Computed values

With r2SCAN+rVV10, we obtain for a-Al–Si–O (27.7 at.% Al, 10.2 at.% Si and 62 at.% O) (remark: a learned potential made the glass) a gravimetric density of 2.919 g/cm^3, a Young's modulus of elasticity of 128 GPa, a mean cationic coordination number ⟨CN⟩ of 4.41, a mean bond length ⟨d⟩ of 1.768 Å and an E_form of -3.12 eV atom⁻¹. Calculations on amorphous Ge26Ga8Te66 with r2SCAN with HSE06's shift (remark: a learned potential made the glass) yield a n at 1550 nm of 4.233.